Simulation summary

crystal	system	theory	remark	harmonic wavenumber (intensity-weighted mean) [cm-1]	harmonic wavenumber with D in place of H [cm-1]
low-cristobalite SiO2(101) (single-silanol coverage: 4.9 nm⁻²)	band of the bend of CH bonded to two C and Hf (mixed with the C-C stretch of CH bonded to two C and Hf; the 4th highest in wavenumber of 6 such; 4 modes per cell) at the reacting site after the step O-H* + HfCp2Me2 → O-Hf(C5H5)2Me* + CH4, 1.6 nm² cell	r2SCAN+rVV10	such values missed their lab check in r2SCAN+rVV10; the product may have lower forms	1036	787